Calculated properties

Crystal; Symmetry; Case; Theory; Remark; DOS near EF (about ±0.4 eV) [states/eV per atom]
rutile RuO2; -; Ir dopant on a Ru site (IrRu), 1 in 8; PBE; -; 0.598
ZrBr3; P63/mcm; -; LDA; doubtful; 0.288
SnGe2Si5; P3m1; Al substituting for Ge (next to 1 Ge and 3 Si), 1 in 8; LDA; -; 0.100
beta-MoB2; R-3m; O substituting for B (site 1 of 2), 1 in 16; PBEsol; -; 0.322